First-principles data

1. dissociation of adsorbed Al(CH3)3Cl into adsorbed Al(CH3)3 and Cl on W(110): harmonic transition-state theory on rev-vdW-DF2 (remark: this method missed its lab check on barriers; only an estimate, as no saddle converged; further bonds break past the saddle) log10 of the backward rate constant in s⁻¹ (300 °C, per site at unit coverages) 11.4
2. SiClCH2CHCH2* dissociation into CH2CHCH2* and SiCl* on the Co/Si-terminated CoSi2(110) surface: harmonic transition-state theory on optB88-vdW//rev-vdW-DF2 (remark: the same calculation in rev-vdW-DF2 missed its lab check on barriers; a lower minimum than the products' lies just after the saddle) log10 of the backward rate constant in s⁻¹ (300 °C, per site at unit coverages) 4.5
3. the reaction Pt(CH3)(CO)2* → Pt(CH3)(CO)* + CO* on Pt(111): harmonic transition-state theory on optB88-vdW//rev-vdW-DF2 (remark: the same calculation in rev-vdW-DF2 missed its lab check on barriers) log10 of the backward rate constant in s⁻¹ (300 °C, per site at unit coverages) 9.1
4. reaction Ru(C6H6)(chd)* → Ru(cyclo[CH2CHCHCHCHCH])(C6H6)* + H* on Ru(0001), chd: 1,3-cyclohexadiene: harmonic transition-state theory on r2SCAN+rVV10//rev-vdW-DF2 (remark: the same calculation in rev-vdW-DF2 missed its lab check on barriers; an adsorbate's ring lies on the surface, and has nearly left its metal) log10 of the backward rate constant in s⁻¹ (300 °C, per site at unit coverages) -23.8
5. N2O* → N2* + O* on Mo(110) precovered with 10.7 CO/nm², surface cell area 1.12 nm²: harmonic transition-state theory on r2SCAN+rVV10//rev-vdW-DF2 (remark: the same calculation in rev-vdW-DF2 missed its lab check on clean surfaces' barriers; the layer rearranges into a higher form than its reference, and a lower one may exist) log10 of the backward rate constant in s⁻¹ (300 °C, per site at unit coverages) -13.6
6. Mo(NH2)I4(ad) → Mo(NH2)I3(ad) + I(ad) on β-Mo2N(001) (Mo/N-terminated): harmonic transition-state theory on r2SCAN+rVV10//rev-vdW-DF2 (remark: the same calculation in rev-vdW-DF2 missed its lab check on barriers; the program warned about an electronic state; close to its periodic image, so may depend on the cell's size; may include the slab's own magnetism; no saddle, as the path falls straight to the products) log10 of the backward rate constant in s⁻¹ (300 °C, per site at unit coverages) 1.1
7. the reaction Al(CH3)2* + Ti(CH3)Cl3* → Al(CH3)2Cl* + Ti(CH3)Cl2* on Al-terminated Al3Ti(110): harmonic transition-state theory on r2SCAN+rVV10//rev-vdW-DF2 (remark: the same calculation in rev-vdW-DF2 missed its lab check on barriers; an adsorbate has partly split; may include the slab's own magnetism; further bonds break past the saddle) log10 of the backward rate constant in s⁻¹ (300 °C, per site at unit coverages) 11.9
8. SiH2I2* dissociation to SiH2I* + I* over Si-precovered, Si-terminated NbSi2(10-12) (13.7 adatoms/nm²), surface cell area 1.53 nm²: harmonic transition-state theory on r2SCAN+rVV10//rev-vdW-DF2 (remark: the same calculation in rev-vdW-DF2 missed its lab check on clean surfaces' barriers; the surface itself rearranges; the layer has a lower arrangement that the search missed) log10 of the backward rate constant in s⁻¹ (300 °C, per site at unit coverages) -1.2
9. Si3H8* dissociation to SiH3SiHSiH3* and H* on the Co/Si-terminated CoSi(100) surface at a preadsorbed PF3 coverage of 4.3 nm⁻², surface cell area 1.17 nm²: harmonic transition-state theory on RPBE//rev-vdW-DF2 (remark: an adsorbate has partly split; further bonds break past the saddle) log10 of the backward rate constant in s⁻¹ (300 °C, per site at unit coverages) 7.3
10. on Rh(100), the step Rh(cyclo-CCHCHCHCH)(C2H4)2(a) → Rh(C2H4)2(a) + cyclo-CCHCHCHCH(a): harmonic transition-state theory on r2SCAN+rVV10//rev-vdW-DF2 (remark: the same calculation in rev-vdW-DF2 missed its lab check on barriers; the saddle has no imaginary mode on a rigid slab) log10 of the backward rate constant in s⁻¹ (300 °C, per site at unit coverages) 8.8
11. reaction SiCl* + H* → HCl* + Si* on Si-terminated tetragonal MoSi2(112) precovered with 14.5 O per nm², surface cell area 1.24 nm²: harmonic transition-state theory on RPBE//rev-vdW-DF2 (remark: the surface itself rearranges; the layer rearranges into a higher form than its reference, and a lower one may exist; the layer has a lower arrangement that the search missed; the barrier may be too high, as the path starts above the reactants' lowest state; may include a further rebuilding of the surface) log10 of the backward rate constant in s⁻¹ (300 °C, per site at unit coverages) -6.8
12. reaction NiCp(NO)* → Ni(NO)* + (Cp)* on Al-terminated NiAl(100): harmonic transition-state theory on r2SCAN+rVV10//rev-vdW-DF2 (remark: the same calculation in rev-vdW-DF2 missed its lab check on barriers; it probably has a faster way to split; no saddle, and the path may rise further) log10 of the backward rate constant in s⁻¹ (300 °C, per site at unit coverages) 7.1, log10 of the reaction probability per collision from the gas (300 °C) 0.0
13. reaction CuI* → Cu* + I* on Al-terminated θ-CuAl2(001) precovered with 15.7 Al per nm², surface cell area 1.46 nm²: harmonic transition-state theory on r2SCAN+rVV10//rev-vdW-DF2 (remark: the same calculation in rev-vdW-DF2 missed its lab check on clean surfaces' barriers; the surface itself rearranges; an adsorbed state may be short-lived) log10 of the backward rate constant in s⁻¹ (300 °C, per site at unit coverages) 10.9
14. Co(CO)2(ads) → Co(CO)(ads) + CO(ads) on Co(0001): harmonic transition-state theory on r2SCAN+rVV10//rev-vdW-DF2 (remark: the same calculation in rev-vdW-DF2 missed its lab check on barriers; a ligand is bound by another atom than usual) log10 of the backward rate constant in s⁻¹ (300 °C, per site at unit coverages) 12.2
15. the reaction SiH2I2* → SiHI2* + H* on Si-terminated PtSi(011) (axes b < a < c) precovered with 15.8 Si per nm², 1.58 nm² cell: harmonic transition-state theory on RPBE//rev-vdW-DF2 (remark: the surface itself rearranges; the layer rearranges into a lower form than its reference; an adsorbed state may be short-lived; the search may have missed a lower arrangement of the layer) log10 of the backward rate constant in s⁻¹ (300 °C, per site at unit coverages) -0.9
16. reaction HCl* → Cl* + H* on Ru/Si-terminated CsCl-type RuSi(110) precovered with 8.2 Cl per nm², surface cell area 0.97 nm²: harmonic transition-state theory on RPBE//rev-vdW-DF2 (remark: the surface itself rearranges; the layer rearranges into a higher form than its reference, and a lower one may exist; the layer rearranges into a lower form than its reference; the layer has a lower arrangement that the search missed; the search may have missed a lower arrangement of the layer) log10 of the backward rate constant in s⁻¹ (300 °C, per site at unit coverages) 12.0